First-principles data

PBEsol gives ZrSiC₂ [P6₃mc, #186] an atomic volume of 13 Å³/atom.